Within r²SCAN+D3(BJ)-ATM, TaPd3Si2 (space group P4/mmm) is found to have a density of states within about 0.4 eV of the Fermi level of 0.579 states/eV per atom.
tetragonal Lu2Ba3O7 (space group I4/mmm, #139) (+1% isotropic strain within the (110) plane) was studied in DFT-PBEsol, where its density of states within about 0.4 eV of the Fermi level equals 0.898 states/eV per atom, its energy relative to the unstrained cell equals 1.981 meV/atom and its mean in-plane stress, positive in tension equals 1.785 GPa.
tetragonal Tl4HgCd3Cl4 (space group I-42m, #121) was studied in DFT-PBEsol, where its density of states within about 0.4 eV of the Fermi level equals 0.099 states/eV per atom.
Mo2RuIr5Al4 (space group I4/mmm) (+0.8% uniaxial strain along [100]) was studied in r²SCAN+SOC, where its density of states within about 0.4 eV of the Fermi level equals 0.290 states/eV per atom.
Within TPSS, tetragonal AlIr2Sr2Si (space group P4mm, #99) is found to have a density of states within about 0.4 eV of the Fermi level of 0.487 states/eV per atom.
monoclinic AuAg2Pt3Ca3Sr3 (space group C2, #5) was studied in DFT-PBEsol, where its density of states within about 0.4 eV of the Fermi level equals 0.408 states/eV per atom.
monoclinic AgAu2Cu2 (space group C2/c, #15) was studied in DFT (r2SCAN), where its density of states within about 0.4 eV of the Fermi level equals 0.260 states/eV per atom, its highest zone-centre vibration of the computed cell equals 203.8 cm⁻¹ and its energy of mixing from Au4Ag and Cu4Ag in the Immm structure equals -23.02 meV/atom.
monoclinic InZnBa (space group C2/m, #12) was studied in BEEF-vdW, where its density of states within about 0.4 eV of the Fermi level equals 0.691 states/eV per atom.
rhombohedral Bi6Ag3PtNi2 (space group R-3, #148) (+0.5% isotropic strain within the (0001) plane) was studied in OFR2, where its density of states within about 0.4 eV of the Fermi level equals 0.408 states/eV per atom.
IrInO4 (space group I41md) (on the lattice of IrAlO4) was studied in hybrid DFT (HSE06), where its density of states within about 0.4 eV of the Fermi level equals 0.240 states/eV per atom.
Within DFT (LDA), NbMoW10 (space group P-1) is found to have a density of states within about 0.4 eV of the Fermi level of 0.465 states/eV per atom.
Within DFT (LDA), Ti5Nb (space group P6/mmm) is found to have a density of states within about 0.4 eV of the Fermi level of 1.270 states/eV per atom.
orthorhombic Ga3Co6NbTi2 (space group Immm, #71) was studied in DFT (r2SCAN), where its density of states within about 0.4 eV of the Fermi level equals 0.386 states/eV per atom, its spin polarisation near the Fermi level equals 66.55 %, its highest zone-centre vibration of the computed cell equals 293.5 cm⁻¹, its largest spin moment on one atom equals 0.945 μB and its energy of mixing from TiCo2Ga and NbCo2Ga in the Fm-3m structure equals 3.793 meV/atom.
Within r²SCAN+rVV10+SOC, tetragonal Ca6La3SrBa2 (space group I4mm, #107) is found to have a density of states within about 0.4 eV of the Fermi level of 1.397 states/eV per atom.
monoclinic Zn2PtPdIr2Ca4 (space group Cm, #8) was studied in hybrid DFT (HSE06), where its density of states within about 0.4 eV of the Fermi level equals 0.274 states/eV per atom and its energy of mixing from Ca2IrPdZn and Ca2IrPtZn in the Imm2 structure equals 0.951 meV/atom.
triclinic Pd2NiPt6Co3 (space group P-1, #2) was studied in DFT (LDA), where its density of states within about 0.4 eV of the Fermi level equals 1.331 states/eV per atom, its spin polarisation near the Fermi level equals -51.54 % and its largest spin moment on one atom equals 1.915 μB.
Within rVV10, trigonal TiWSe3Te (space group P3m1, #156) (-3% isotropic strain within the (0001) plane) is found to have a density of states within about 0.4 eV of the Fermi level of 0.454 states/eV per atom, an energy relative to the unstrained cell of 18.65 meV/atom and a mean in-plane stress, positive in tension of -4.186 GPa.
Within r²SCAN+SOC, Al3InSe4 (space group Pm-3m) is found to have a density of states within about 0.4 eV of the Fermi level of 0.413 states/eV per atom and an energy of mixing from InSe and AlSe in the Fm-3m structure of 42.33 meV/atom.
monoclinic Zn6NbZrY4 (space group C2/m, #12) was studied in vdW-DF-cx, where its density of states within about 0.4 eV of the Fermi level equals 0.852 states/eV per atom.
monoclinic InCdTi10 (space group C2/m, #12) (uniaxial strain ε = -3% along [100]) was studied in DFT (r2SCAN), where its density of states within about 0.4 eV of the Fermi level equals 1.242 states/eV per atom, its energy relative to the unstrained cell equals 3.204 meV/atom and its uniaxial stress, positive in tension equals -1.672 GPa.
Within WC, tetragonal Rh2MnTa (space group P4/mmm, #123) is found to have a density of states within about 0.4 eV of the Fermi level of 0.826 states/eV per atom, a spin polarisation near the Fermi level of -21.60 % and a largest spin moment on one atom of 2.296 μB.
hexagonal AgLuLi (space group P-62m, #189) was studied in DFT (r2SCAN), where its density of states within about 0.4 eV of the Fermi level equals 0.692 states/eV per atom and its highest zone-centre vibration of the computed cell equals 376.4 cm⁻¹.
Within r²SCAN+rVV10, Zr2MnB4 (space group Immm) is found to have a density of states within about 0.4 eV of the Fermi level of 0.432 states/eV per atom, a spin polarisation near the Fermi level of 14.82 %, a largest spin moment on one atom of 3.302 μB and an energy of mixing from Zr3B4 and Mn3B4 in the Immm structure of 209.1 meV/atom.
Within MS1, trigonal InB5P3Sb3 (space group P3m1, #156) is found to have a density of states within about 0.4 eV of the Fermi level of 0.138 states/eV per atom.